- elementary step H₂O* → OH* + H* over Mo(110) in the presence of 1.7 adsorbed PhEt molecules per nm², 1.75 nm² cell, PhEt: ethylbenzene: harmonic transition-state theory on r2SCAN+rVV10//rev-vdW-DF2 (remark: the same calculation in rev-vdW-DF2 missed its lab check on clean surfaces' barriers; the search may have missed a lower arrangement of the layer; any barrier to entering the layer is left out) log10 of the reactive sticking coefficient at 300 °C, neglecting site blocking by the layer -0.4
- the reaction Ru(C2H5)Cp(CO)2* → Ru(C2H4)Cp(CO)2* + H* on Ru(0001) precovered with 10.1 O per nm², 1.59 nm² cell: harmonic transition-state theory on RPBE//rev-vdW-DF2 (remark: any barrier to entering the layer is left out; may be too fast, as any rise to the separated fragments isn't counted) log10 of the reactive sticking coefficient at 300 °C, neglecting site blocking by the layer -21.4
- *NH₃ → *NH₂ + *H on CH₂CHCH₂*-precovered Ir(211), 1.8 CH₂CHCH₂* nm⁻², slab cell with a surface area of 1.09 nm²: harmonic transition-state theory on rev-vdW-DF2 (remark: this method missed its lab check on clean surfaces' barriers; any barrier to entering the layer is left out) log10 of the reactive sticking coefficient at 300 °C, neglecting site blocking by the layer -0.3
- elementary step CH₃CH(CH₃)OH* ⟶ CH₃CH(CH₃)O* + H* on a Rh(111) surface precovered with hexafluoroacetylacetonate at 1.3 nm⁻², 1.57 nm² cell, hfac: hexafluoroacetylacetonate: harmonic transition-state theory on rev-vdW-DF2 (remark: this method missed its lab check on clean surfaces' barriers; the barrier may be too high, as the path starts above the reactants' lowest state; any barrier to entering the layer is left out; may be too fast, as any rise to the separated fragments isn't counted) log10 of the reactive sticking coefficient at 300 °C, neglecting site blocking by the layer -0.8
- reaction Co(iPr-dad)2* → Co(iPr-dad)* + iPr-dad* on Si-terminated CoSi2(111) precovered with 6.1 H per nm², 1.49 nm² cell, iPr-dad: 1,4-diisopropyl-1,4-diazabutadiene: harmonic transition-state theory on optB88-vdW//rev-vdW-DF2 (remark: the same calculation in rev-vdW-DF2 missed its lab check on clean surfaces' barriers; a structure isn't fully relaxed; any barrier to entering the layer is left out; may be too fast, as any rise to the separated fragments isn't counted) log10 of the reactive sticking coefficient at 300 °C, neglecting site blocking by the layer -3.6
- SiHCl₂–H bond-breaking step SiH₂Cl₂* → SiHCl₂* + H* on Si-terminated NiSi₂(111) with 1.7 PF₃ nm⁻² preadsorbed, slab cell with a surface area of 1.15 nm²: harmonic transition-state theory on rev-vdW-DF2 (remark: this method missed its lab check on clean surfaces' barriers) log10 of the reactive sticking coefficient at 300 °C, neglecting site blocking by the layer -3.9
- AlCl₃* → AlCl₂* + Cl* elementary reaction on Al-terminated Al₃Ta ((110) facet) with an Cl precoverage of 8.6 per nm², slab cell with a surface area of 1.4 nm²: harmonic transition-state theory on rev-vdW-DF2 (remark: this method missed its lab check on clean surfaces' barriers; the layer has a lower arrangement that the search missed; the barrier may be far too high, as the path may not begin at the reactant's lowest pose; the surface itself rearranges; may include a further rebuilding of the surface; no saddle, and the path may rise further; may be too fast, as any rise to the separated fragments isn't counted) log10 of the reactive sticking coefficient at 300 °C, neglecting site blocking by the layer -15.6
- dissociation of adsorbed Si₃H₈ into SiH₃SiHSiH₃* and H* on the Ru/Si-terminated (110) surface of CsCl-type RuSi at a Cl precoverage of 7.2 nm⁻², slab cell with a surface area of 0.97 nm²: harmonic transition-state theory on optB88-vdW//rev-vdW-DF2 (remark: the same calculation in rev-vdW-DF2 missed its lab check on clean surfaces' barriers; the barrier may be too high, as the path starts above the reactants' lowest state; the surface itself rearranges; any barrier to entering the layer is left out) log10 of the reactive sticking coefficient at 300 °C, neglecting site blocking by the layer 0.0
- decomposition of SiH₂I₂* to SiH₂I* + I* over silicon-terminated tetragonal MoSi₂(112) with preadsorbed fluorine (14.5 atoms/nm²), slab cell with a surface area of 1.24 nm²: harmonic transition-state theory on RPBE//rev-vdW-DF2 (remark: the layer has a lower arrangement that the search missed; the surface itself rearranges; the layer rearranges into a higher form than its reference, and a lower one may exist; may include a further rebuilding of the surface; only an estimate, as no saddle converged) log10 of the reactive sticking coefficient at 300 °C, neglecting site blocking by the layer -56.4